DFT results

## ZnCaBaS3 (Cmcm)
r2SCAN meta-GGA results
remark: elastically unstable
elastic constant C11: 99.3 GPa
elastic constant C12: 34.3 GPa
elastic constant C13: 18.8 GPa
elastic constant C22: 76.1 GPa
elastic constant C23: 18.1 GPa
elastic constant C33: 67.4 GPa

## Cr2Rh3Ir3 (P-6m2)
r2SCAN meta-GGA results
elastic constant C11: 502 GPa
elastic constant C12: 165 GPa
elastic constant C13: 144 GPa
elastic constant C33: 493 GPa
elastic constant C44: 100 GPa

## Zn2IrSr (Cmcm)
r2SCAN meta-GGA results
elastic constant C11: 118 GPa
elastic constant C12: 27.0 GPa
elastic constant C13: 56.4 GPa
elastic constant C22: 87.3 GPa
elastic constant C23: 32.3 GPa
elastic constant C33: 64.7 GPa

## Zn6Co6Sc (Immm)
r2SCAN meta-GGA results
elastic constant C44: 27.2 GPa
elastic constant C55: 31.5 GPa
elastic constant C66: 70.0 GPa

## Ag2Y5 (C2/c)
r2SCAN meta-GGA results
elastic constant C46: 1.9 GPa

## ZrMg12Sc3 (P4/mmm)
r2SCAN meta-GGA results
elastic constant C11: 91.6 GPa
elastic constant C12: 8.3 GPa
elastic constant C13: 45.4 GPa
elastic constant C33: 54.4 GPa
elastic constant C44: 60.1 GPa
elastic constant C66: 26.4 GPa

## Pd3Fe (Imm2)
r2SCAN meta-GGA results
elastic constant C11: 230 GPa
elastic constant C12: 135 GPa
elastic constant C13: 147 GPa
elastic constant C22: 287 GPa
elastic constant C23: 121 GPa
elastic constant C33: 260 GPa

## Pt6CoV2 (Fmmm)
r2SCAN meta-GGA results
elastic constant C11: 331 GPa
elastic constant C12: 172 GPa
elastic constant C13: 208 GPa
elastic constant C22: 342 GPa
elastic constant C23: 171 GPa
elastic constant C33: 335 GPa

## C6H8N10O10 (P-1)
r2SCAN+rVV10 results
elastic constant C45: 3.5 GPa
elastic constant C46: -5.2 GPa
elastic constant C56: -6.8 GPa

## Pd2IrTa (Amm2)
r2SCAN meta-GGA results
elastic constant C11: 454 GPa
elastic constant C12: 178 GPa
elastic constant C13: 181 GPa
elastic constant C22: 432 GPa
elastic constant C23: 178 GPa
elastic constant C33: 426 GPa

## V2O3 (vanadium sesquioxide) (P-1)
r2SCAN+U results
elastic constant C45: 1.1 GPa
elastic constant C46: -3.9 GPa
elastic constant C56: 10.5 GPa

## CuTi6Te2 (P-62m)
r2SCAN meta-GGA results
elastic constant C11: 221 GPa
elastic constant C12: 98.8 GPa
elastic constant C13: 74.5 GPa
elastic constant C33: 188 GPa
elastic constant C44: 65.3 GPa

## C12H8AgN3O3S (P-1)
r2SCAN+rVV10 results
elastic constant C24: -1.5 GPa
elastic constant C25: 0.6 GPa
elastic constant C26: 3.0 GPa
elastic constant C34: -0.8 GPa
elastic constant C35: 6.6 GPa
elastic constant C36: 3.1 GPa

## TaNa5O5 (C2/c)
r2SCAN meta-GGA results
elastic constant C44: 37.1 GPa
elastic constant C55: 42.4 GPa
elastic constant C66: 33.3 GPa
elastic constant C15: 0.7 GPa
elastic constant C25: -10.8 GPa
elastic constant C35: -1.4 GPa

## Sn2Ba6N (P21/c)
r2SCAN meta-GGA results
elastic constant C11: 41.4 GPa
elastic constant C12: 10.5 GPa
elastic constant C13: 13.3 GPa
elastic constant C22: 34.2 GPa
elastic constant C23: 5.6 GPa
elastic constant C33: 39.9 GPa

## ordered AgGa2.5Al2.5 (C2/m)
r2SCAN meta-GGA results
remark: elastically unstable
elastic constant C44: -1.1 GPa
elastic constant C55: 24.9 GPa
elastic constant C66: -6.8 GPa
elastic constant C15: -19.3 GPa
elastic constant C25: -4.7 GPa
elastic constant C35: 2.1 GPa

## ZnRuY2 (P4/mmm)
r2SCAN meta-GGA results
elastic constant C11: 151 GPa
elastic constant C12: 58.6 GPa
elastic constant C13: 56.5 GPa
elastic constant C33: 109 GPa
elastic constant C44: 36.2 GPa
elastic constant C66: 39.1 GPa

## Pd2IrMgB (P4/mmm)
r2SCAN meta-GGA results
elastic constant C11: 323 GPa
elastic constant C12: 84.7 GPa
elastic constant C13: 100 GPa
elastic constant C33: 419 GPa
elastic constant C44: 71.5 GPa
elastic constant C66: 20.2 GPa

## SnFeMgF6 (C2)
r2SCAN+U results
elastic constant C46: 10.0 GPa

## Sc5Si2Te2 (Cmce)
r2SCAN meta-GGA results
elastic constant C44: 39.9 GPa
elastic constant C55: 50.9 GPa
elastic constant C66: 39.8 GPa

## Ti5Sb (Cmmm)
r2SCAN meta-GGA results
elastic constant C11: 137 GPa
elastic constant C12: 74.9 GPa
elastic constant C13: 112 GPa
elastic constant C22: 185 GPa
elastic constant C23: 73.9 GPa
elastic constant C33: 148 GPa

## Ga2Zn4Sr3 (C2/m)
r2SCAN meta-GGA results
elastic constant C44: 30.4 GPa
elastic constant C55: 15.2 GPa
elastic constant C66: 22.1 GPa
elastic constant C15: -1.3 GPa
elastic constant C25: 6.5 GPa
elastic constant C35: -7.3 GPa

## BaAl2P4O14 (P-1)
r2SCAN meta-GGA results
elastic constant C45: 0.8 GPa
elastic constant C46: -1.2 GPa
elastic constant C56: -2.7 GPa

## MgPdCuSn (F-43m)
r2SCAN meta-GGA results
elastic constant C11: 125 GPa
elastic constant C12: 102 GPa
elastic constant C44: 65.3 GPa